First-principles data

PET-OMat-S+D3(BJ) (machine-learned potential) predicts that CaCdBr4 (#10) (remark: without LO-TO splitting) has a highest-frequency Γ mode without LO–TO splitting of 224 cm^-1.

PBEsol predicts that InGaAl2Se6 (#146) (remark: without LO-TO splitting) has a highest-frequency Γ mode without LO–TO splitting of 296 cm^-1.

MACE-MPA-0 (machine-learned potential) predicts that AgInBi2 (#187) (remark: without LO-TO splitting) has a highest-frequency Γ mode without LO–TO splitting of 126 cm^-1.

PBEsol gives Zn4ZrP2As2 (#123) (remark: without LO-TO splitting) a highest-frequency Γ mode without LO–TO splitting of 367 cm^-1.

LDA predicts that WMo (#65) (+1.5% biaxial strain in the (010) plane) (remark: without LO-TO splitting) has a highest-frequency Γ mode without LO–TO splitting of 244 cm^-1.

PET-OMAD-S (machine-learned potential) predicts that Na6CSe (#47) (remark: without LO-TO splitting) has a highest-frequency Γ mode without LO–TO splitting of 307 cm^-1.

MACE-MPA-0 (machine-learned potential) gives SnSiO4 (#65) (-1.5% biaxial strain in the (100) plane) (remark: without LO-TO splitting) a highest-frequency Γ mode without LO–TO splitting of 854 cm^-1.

PBE gives a two-dimensional (2D) nanosheet of BiSbSe3 (remark: without LO-TO splitting) a highest-frequency Γ mode without LO–TO splitting of 190 cm^-1.